Simulation summary

* HfCu2Zn intermetallic in Fm-3m, cubic: DFT (r2SCAN) resistivity at 300 K of a square wire 8 nm wide in r2SCAN 28.4 μΩ cm
* TiV2C (titanium vanadium carbide) in I4/mmm, tetragonal: DFT (PBE) formation energy -0.36 eV/atom